Computed values

Calculations on Ga3O4 (Fd-3m) (+1.6% uniaxial strain along [001], other dimensions held) with MACE-MPA-0 (machine-learned potential) yield an E_strain of 1.628 meV atom⁻¹ and a uniaxial stress (tension positive) of 2.828 GPa.